Simulation summary

r²SCAN predicts that Pd2Au3In2 (space group C2/m) has a real relative permittivity (n² − k²) at 633 nm of -10 and an imaginary part of the relative permittivity at 633 nm of 11.

r²SCAN predicts that BiRhO$_3$ (bismuth rhodium oxide) (space group Cmcm, #63) has a K/G of 2.33, a speed of sound (longitudinal) of 4.94 km/s, a transverse sound velocity of 2.58 km/s, a v$_m$ of 2.89 km/s, a Debye temperature T$_D$ of 374 K and a glass limit of κ$_{lat}$ of 1.1 W/(m K).